harmonic transition-state theory on r2SCAN+rVV10//rev-vdW-DF2 predicts that the reaction Ru(dmbd)(CO)3* → Ru(dmbd)(CO)2* + CO* on Ru(0001) precovered with 7.5 NH per nm² (1.59 nm² cell, dmbd: 2,3-dimethylbutadiene) (remark: the same calculation in rev-vdW-DF2 missed its lab check on clean surfaces' barriers; a ligand is bound by another atom than usual; the layer has a lower arrangement that the search missed; may be too fast, as any rise to the separated fragments isn't counted) has a log₁₀ of the forward rate constant kf (s⁻¹) at 200 °C of 12.1, a log₁₀ of the forward rate constant kf (s⁻¹) at 300 °C of 12.4 and a log₁₀ of the forward rate constant kf (s⁻¹) at 400 °C of 12.7.